Computed values

Crystal, Symmetry, System, Functional, Remark, Result
W2Fe3Si, P6_3/mmc, "substitutional hafnium impurity at the tungsten site, 8.33% Hf doping", DFT-PBEsol, -, mean density of states in a window of roughly ±0.4 eV centred on EF 1.081 states/eV per atom; degree of spin polarisation around EF -26.69 %; cell spin magnetic moment 25.3 μ_B; maximum local spin moment 1.440 μ_B
Ba3Au8Sn3, P-1, -, HISS, -, mean density of states in a window of roughly ±0.4 eV centred on EF 0.342 states/eV per atom
Mg3Pt12Ge, P4/mmm, "neutral antisite germanium on the platinum sublattice (site 2 of 5), 32-site supercell", HISS, -, mean density of states in a window of roughly ±0.4 eV centred on EF 0.445 states/eV per atom
AlGaB4, Immm, -, DFT-PBEsol, -, mean density of states in a window of roughly ±0.4 eV centred on EF 0.133 states/eV per atom; mixing enthalpy with respect to P6/mmm AlB2 and P6/mmm GaB2 12.40 meV atom⁻¹
Heusler TmPd2In, -, "neutral palladium vacancy defect, 32-site supercell", DFT-PBEsol, -, mean density of states in a window of roughly ±0.4 eV centred on EF 2.141 states/eV per atom; degree of spin polarisation around EF -76.17 %; cell spin magnetic moment 11.59 μ_B; maximum local spin moment 1.454 μ_B
Ta3NbMoS10, R3m, -, rVV10, -, mean density of states in a window of roughly ±0.4 eV centred on EF 0.552 states/eV per atom
Zr2Ta3WC6, P-3m1, "neutral W-on-Zr antisite, 36-atom cell", BEEF-vdW, "doubtful: the cells may differ in a second way, such as a distortion that only some of them made, so their differences needn't come from the stated change", mean density of states in a window of roughly ±0.4 eV centred on EF 0.304 states/eV per atom
PtNi3Ge2, P4mm, -, vdW-DF-cx, -, mean density of states in a window of roughly ±0.4 eV centred on EF 0.307 states/eV per atom